PBEsol run on SnPbAuI7 (P1, no. 1) (remark: doubtful) finished: direction-averaged optical dielectric constant = 9.576, orientationally averaged refractive index in the long-wavelength limit = 3.095